{"compound": "Mg5S4Te", "space_group": "I-4", "method": "DFT-r2SCAN", "absorption edge at α = 10 μm⁻¹ [eV]": 4.417, "power reflection coefficient at 589 nm [%]": 13.73, "refractive index at 589 nm": 2.178, "extinction coefficient at 589 nm": 0.000, "refractive index at 193 nm": 2.430, "extinction coefficient at 193 nm": 1.705}